- amorphous multicomponent oxide with In, Ga and Zn cations in a mole ratio of 1:4:1, O atom (neighbours Ga at 1.79 Å (which has 4 O), In at 2.09 Å (5 O), In at 2.14 Å (4 O); 2.48 Å from the defect) at interstitial H (charge -1; as H on metal; nearest metals In at 1.9 Å, In at 2.1 Å, Ga at 2.8 Å, In at 3.0 Å and Ga at 3.0 Å): HSE06 ΔSCF on r2SCAN geometries (remark: not checked against measurements; a learned potential made the glass; usually not the lowest form at this charge; without the cell's charged background, about 0.2 eV higher per unit of positive charge) O 1s BE shift vs. mean O BE of the defect-free film -0.69 eV
- gas-phase dissociative ionization e⁻ + NiMe2(cod) → NiMe2 + cod⁺ + 2 e⁻, cod: 1,5-cyclooctadiene: ωB97M-V//ωB97X-D3(BJ) (remark: not checked against measurements; a ground state's spin is unsure) Eth (thermochemical, 0 K) 9.95 eV
- bare Al(111) surface, reaction GeH4 → GeH3* + H* (dissociative adsorption), slab model with a 1.10 nm² lateral cell: rev-vdW-DF2//r2SCAN+rVV10 (remark: not checked against measurements) binding energy before reaction (negative if bound) -0.20 eV, ΔE_rxn from the separated reactants to the product -0.12 eV
- zincblende gallium arsenide, (Si(As) + v(As)) complex, charge -1, spin 1/2, about C1 symmetry, nucleus: As with 4 Ga at 2.44 to 2.48 Å, 2.48 Å from the atom with the most spin: HSE06 (remark: this charge is never the stable one; the isotropic part lacks core polarization; in a test radical the isotropic part was over 25% off the all-electron value) ⁷⁵As principal hyperfine coupling constant of smallest magnitude 98.7 MHz, ⁷⁵As principal hyperfine coupling constant of intermediate magnitude 103 MHz, largest-magnitude principal value of the ⁷⁵As hyperfine tensor 155 MHz
- β-silicon nitride (P6₃/m, no. 176), Feᵢ center, 1 × 10^20 defects per cm^3, each with charge +2 and 4 unpaired electrons, no scattering by free carriers, mean over crystal directions: r2SCAN + T-matrix and Boltzmann transport (remark: this method missed its lab check on dopants that give free carriers; the defect's scattering is probably a little low; leaves out scattering by the defect's spin or reorientation; this method makes the pure crystal's conductivity far too high; a defect's relative effect may be much too large; rough, as an atom is too loosely held to be harmonic) lattice thermal conductivity suppression (1 − κL/κL,0) at 300 K 34 %
- amorphous multicomponent oxide with In, Ga and Zn cations in a mole ratio of 3:1:1, O atom (bonded to 2 In and 2 Zn; 2.84 Å from the defect) at interstitial H (charge -1; as H on metal; nearest metals In at 1.9 Å, In at 2.2 Å, Ga at 2.8 Å, Zn at 2.9 Å and In at 2.9 Å): r²SCAN (remark: not checked against measurements; a learned potential made the glass; usually not the lowest form at this charge; without the cell's charged background, about 0.2 eV higher per unit of positive charge; with the core hole its sign may differ) initial-state ΔBE(O 1s) vs. the O mean in the defect-free film -0.30 eV, initial-state oxygen 1s core-electron binding energy minus that of the same atom without the defect -0.41 eV
- amorphous multicomponent oxide with In, Ga and Zn cations in a mole ratio of 1:1:2, random atom, defect-free: r2SCAN ΔSCF (remark: not checked against measurements; a learned potential made the glass) Ga 2p core-level shift (CLS) averaged over 16 sites and referenced to the mean Ga binding energy in the defect-free film -0.03 eV, Ga 2p BE shift vs. the defect-free film's Ga mean (lowest of 16 sites) -0.41 eV, ΔBE(Ga 2p) relative to the Ga mean in the defect-free film (max of 16 sites) 0.42 eV, 1-standard-deviation spread of the Ga 2p XPS chemical shift over 16 sites 0.23 eV, mean Ga 2p binding energy of the 11 sites bound to 4 O minus that of all Ga atoms in the defect-free film -0.06 eV, mean Ga 2p binding energy of the 5 sites bound to 5 O minus that of all Ga atoms in the defect-free film 0.03 eV
- diamond cubic silicon (Fd3̄m, no. 227), (Fᵢ + Oᵢ) complex, net spin moment: 0 μB for charge +1, 1 μB for charge 0: HSE06 + one-dimensional multiphonon theory (remark: one charge is never the lowest (negative U); such values missed their lab check badly, and real capture can be far faster) hole trapping cross-section at 300 K, direct multiphonon mechanism, trap charge 0 before capture 3.4e-19 cm², hole trapping cross-section at 150 K, direct multiphonon mechanism, trap charge 0 before capture 1.1e-20 cm², hole trapping cross-section at 450 K, direct multiphonon mechanism, trap charge 0 before capture 3e-18 cm², direct multiphonon hole capture coefficient at 300 K for the defect in charge state 0 5.3e-12 cm³/s, local Arrhenius activation energy of the cross-section for capturing a hole at charge 0, near 300 K 0.14 eV
- α-cristobalite SiO2(101) with 4.9 single silanols per nm², reaction O-H* + SiH2(NMe2)2 → O-SiH2(NMe2)* + HNMe2 (first ligand exchange), 1.63 nm² cell: rev-vdW-DF2//r2SCAN+rVV10 (remark: not checked against measurements) initial-state adsorption energy ΔE_ads (negative if energetically favourable) -0.91 eV, net energy change from isolated reactants to isolated products at the most favorable site examined -0.98 eV
- Si-H bond oxidation by HOCl in aqueous solution (Si cluster model Si(SiH₃)₃-H), single-step oxidation in 1 M etchant, 3 extra water molecules treated explicitly: ωB97M-V/SMD//B3LYP-D4 (remark: this method missed its lab check) Gibbs energy of the transition state relative to the separated reactants (Si-O forms, H-O forms, Si-H breaks, O-Cl breaks and H transfer, 25 °C) 142.3 kJ/mol
- gas-phase ion-pair formation e⁻ + YH(NEtMe)2 → YH(NEtMe)⁻ + NEtMe⁺ (rearranged) + e⁻: r2SCAN-D4//ωB97X-D3(BJ) (remark: not checked against measurements) Eth (thermochemical, 0 K) 8.25 eV
- reaction Ni(dmap)2* → Ni(CH3N(CH3)CHCH(CH3)O)(dmap)* + H* on Ni/Si-terminated NiSi(111) precovered with 3.9 CH3 per nm², 1.54 nm² cell, dmap: 1-dimethylamino-2-propoxide: harmonic transition-state theory on rev-vdW-DF2 (remark: this method missed its lab check on clean surfaces' barriers; the layer rearranges into a higher form than its reference, and a lower one may exist; may be too fast, as any rise to the separated fragments isn't counted) decadic logarithm of the reactive sticking coefficient at 300 °C in the absence of blocking by the layer 0.0
- isolated slab with 6 metal-atom layers built from bulk P21/c Hf₀.₅Zr₀.₅O₂ in the (111) orientation, Hf and Zr in alternate planes, bare, doped with 2 N for O and 1 O vacancy per 49 Å² cell, dopants in the second cation layer: r2SCAN on r2SCAN+rVV10 geometries (remark: not checked against measurements; includes a lasting rearrangement of the host) N dopant formation energy with NH₃ as the source and H₂O as the sink 2.862 eV per N, change in the vacuum level difference across the slab relative to the undoped slab (surface closer to the dopants minus surface farther away) -0.72 eV
- distorted, bare (100) slab of cubic TaN, F atom (bonded to C; one of 3 alike) of intact adsorbed CF3COOH, surface coverage 0.65 nm⁻²: r2SCAN on r2SCAN+rVV10 geometries (remark: the thin slab distorts; the surface is metastable, as it has a lower form) ground-state QTAIM charge of F -0.68 e, Bader charge on F in the core-hole state, including the charge of the hole 0.04 e, number of electrons gained by the adsorbate on core-hole formation from Bader analysis, which overestimates the charge transfer 0.33, range of initial-state F 1s core-level shifts among like atoms (max − min) 0.09 eV
- rhodium aluminide (Pm3̄m, no. 221), vacancy-mediated migration of Ge, replacing rhodium, with a rhodium-site vacancy as its partner: r²SCAN Bader charge of Ge in the lowest-energy configuration -1.43 e, local magnetic moment on Ge in the most stable configuration 0 Bohr magnetons, ground-state relaxation volume 1.7 Å³, d_min(Ge-Al) in the lowest-energy configuration 2.62 Å, d_min(Ge-Rh) in the lowest-energy configuration 2.95 Å
- monoclinic ZrO2 (P21/c), F on O's site next to Sr on Zr's site, charge 0, spin 1/2, on the O site with 3 Zr at a mean 2.09 Å, about C1 symmetry, nucleus: Sr with 1 F at 2.30 Å and 6 O at 2.32 to 2.48 Å, part of the defect, 2.38 Å from the atom with the most spin: HSE06 (remark: this charge is never the stable one) f-electron spin density integrated over the atomic PAW sphere 0.002 electrons
- wurtzite aluminum nitride (P6₃mc, no. 186), (Ca(Al) + Hᵢ) complex, q = 0: r²SCAN (remark: such values missed their lab check) initial-state N 1s core-level binding energy shift relative to the pristine crystal for an atom 0.6 Å from the defect center 1.04 eV, initial-state N 1s core-level binding energy shift relative to the pristine crystal for an atom 3.0 Å from the defect center 0.42 eV, initial-state chemical shift of the nitrogen 1s binding energy with respect to the defect-free host, averaged over 2 atoms 3.2 Å from the defect centre (3rd of 3 environments at that distance in descending order of value) -0.94 eV, initial-state ΔEB(N 1s) w.r.t. perfect crystal (one atom at r = 3.2 Å from defect center, 2nd highest value of 3 site types at this r) -0.70 eV, N 1s EB(defective) − EB(pristine), initial state only, 2-atom average for the highest-valued of 3 kinds of site at 3.2 Å from the defect centre 0.10 eV, N 1s core-electron binding energy shift ΔCEBE referenced to defect-free bulk (initial-state model, mean of 2 atoms at a distance of 3.3 Å from the defect centre) 0.15 eV
- amorphous Ga-Zn-O with Ga:Zn = 2:1, 48 Ga atoms, quenched, defect-free, sample ID 7: r²SCAN (remark: not checked against measurements; a learned potential made the glass) rms deviation of per-atom initial-state Ga 1s shifts from their mean 0.30 eV, initial-state min(EB) − ⟨EB⟩ for Ga 1s -0.51 eV, maximum initial-state Ga 1s CLS (site BE minus the atoms' mean BE) 0.69 eV
- defect complex of W_Zn and H near the interface of amorphous Al₂O₃ on amorphous InGaZn₄O₇, in the amorphous InGaZn₄O₇, 6.9 Å away from interface 1: r²SCAN (remark: one site in one model; one charge is only metastable; the glass itself may hold the carrier; not checked against measurements) Et − Ev (+5/+4), a-InGaZn₄O₇ 1.74 eV
- amorphous multicomponent oxide with In, Ga and Zn cations in a mole ratio of 2:1:3, Ga atom (bonded to 4 O and 1 H; to 4 O without the defect; 1.81 Å from the defect) at interstitial H (charge -1; as H on metal; nearest metals Zn at 1.7 Å, Ga at 1.8 Å, In at 2.6 Å, Ga at 3.0 Å and Zn at 3.0 Å): HSE06 on r2SCAN geometries (remark: such values missed their lab check; a learned potential made the glass; usually not the lowest form at this charge; the sign means little, as η is near 1) nuclear quadrupole coupling constant C_Q of ⁷¹Ga 10.4 MHz
- Cl solute diffusion along the fcc-Cu Σ7 (321)/[1̄11] symmetric tilt GB: PBEsol (remark: the same calculation in r2SCAN missed its lab check) diffusion activation energy along [1̄11], including any defect formation 1.07 eV, diffusion activation energy along [14̄5], including any defect formation 1.07 eV
- HNEt2 adsorbed on bare monoclinic HfO2(-111), molecularly adsorbed at 0.76 per nm²: r2SCAN+rVV10 distortion energy of the surface on adsorption 0.23 eV, adsorbate distortion energy 0.17 eV, adsorbate-surface interaction energy relative to the deformed fragments -2.07 eV, E_ads,nl (nonlocal dispersion part of the adsorption energy) -0.46 eV
- a shorted capacitor of wurtzite Zn0.67Mg0.33O (0001) between Ti(0001) electrodes, 8 cation planes thick, ordered alloy with zigzag chains of the rarer cation, hcp Ti strained to fit the film, single domain: r2SCAN+rVV10 (remark: the same calculation in HSE06 missed its lab check; an electrode reconstructed; an interface reacted; a band edge is near the Fermi level in r2SCAN+rVV10, so carriers may spill into the film) electron barrier Φe at the interface with negative bound polarization charge -0.49 eV, n-type Schottky barrier with polarisation pointing towards the interface -0.23 eV, hole Schottky barrier height with polarization pointing away from the interface 2.63 eV, p-type Schottky barrier with polarisation pointing towards the interface 2.37 eV
- individual Zn atom on the (100) surface of Ag: RPBE (remark: the same calculation in r2SCAN+rVV10 missed its lab check on metal adatoms) E_ads (vs. isolated atom, negative = bound) -0.556 eV
- the reaction Co(CH2CHCH)* → Co* + CH2CHCH* on Co/Si-terminated CoSi2(110): harmonic transition-state theory on r2SCAN+rVV10//rev-vdW-DF2 (remark: the same calculation in rev-vdW-DF2 missed its lab check on barriers; the barrier may be far too high, as the top wasn't joined to the reactant; no saddle, as the path falls straight to the products) log10 k_fwd (s⁻¹) at 200 °C 8.4, log10 k_fwd (s⁻¹) at 300 °C 9.2, log10 k_fwd (s⁻¹) at 400 °C 9.8, log10 kb (s⁻¹ per site, unit coverages) at 300 °C 1.9
- reaction cod* → cyclo[CH2CH2CHCHCH2CHCHCH]* + H* on Al/Cu-terminated θ-CuAl2(101), cod: 1,5-cyclooctadiene: r2SCAN+rVV10//rev-vdW-DF2 (remark: not checked against measurements) reaction energy for separately adsorbed reactants and products -0.22 eV
- amorphous In-Ga oxide (In:Ga = 1:5), O atom (bonded to 3 Ga at 1.85 to 1.96 Å), defect-free, quenched sample 5: r2SCAN with semicore states (remark: such values missed their lab check; a learned potential made the glass) nuclear quadrupole coupling constant C_Q of ¹⁷O 6.57 MHz
- gas-phase reaction HfCp2Cl2 + Si(OSiH3)3 → HfCp2Cl + SiCl(OSiH3)3, second reactant: a molecular model of an E′ centre, which is a threefold Si with an unpaired electron; surface modeled: silica: ωB97X-D3(BJ) R_Hf–Cl (reacting bond in reactant 1) 2.41 Å, Hf-Cl Mayer BO (reacting bond, reactant 1) 1.03, Hf Hirshfeld charge (first reactant) 0.51 e
- zircon-type hafnium silicate, Niᵢ center: DD-RSH-CAM minimum Ni–O interatomic distance in charge state +3 1.79 Å, minimum Ni–O interatomic distance in charge state +2 1.91 Å, minimum Ni–O interatomic distance in charge state +1 1.91 Å, minimum Ni–O interatomic distance in charge state -1 1.97 Å, minimum Ni–O interatomic distance in charge state -2 1.95 Å, minimum Ni–O interatomic distance in charge state -4 2.07 Å
- a-Al₂O₃ on a-In₃GaZn₂O₈, O atom (bonded to 1 H at 0.97 Å and 2 In at 2.10 to 2.15 Å; bonded to the added H; 1.1 Å into the amorphous In3GaZn2O8 from the interface) at an O vacancy with added 2 H (charge +4; 2.3 Å into the amorphous In3GaZn2O8 from the interface) in a stack: r2SCAN ΔSCF on HSE06 geometries (remark: atoms' shifts narrowly missed their lab check; one small model of the interface; includes a wider rearrangement of the stack; an unsure alignment; the passivant doesn't stay bonded at the defect; the defect has rebonded away from its first site) ΔEB(O 1s) referenced to the average line position inside the a-In₃GaZn₂O₈ layer without the defect 2.46 eV
- low-density amorphous InGaZnO₄ (4.75 g/cm³), O atom (neighbours In at 2.08 Å (which has 5 O), In at 2.16 Å (6 O), In at 2.17 Å (5 O)), defect-free, melt-quenched sample 5, broadened by 1 eV, energy scale aligned to the experimental peak of ZnO: r2SCAN with half a core hole (remark: such values missed their lab check; a learned potential made the glass) O K-edge onset energy (σ = 0.25 Mb) 530.54 eV, O K-edge XAS centroid (528–548 eV) 538.28 eV, energy of the 1st of 2 peaks in the oxygen K-edge X-ray absorption spectrum 532.1 eV, energy position of oxygen K-edge XANES peak 2 of 2 539.3 eV
- product complex of the gas-phase protonolysis WCl₆ + (CH₃)₃CNH₂ → W((CH₃)₃CNH)Cl₅ + HCl, singlet state: ωB97X-D3(BJ) H-Cl bond distance (bond that forms during the reaction) 1.77 Å, Mayer bond order of the H–Cl bond formed in the reaction 0.49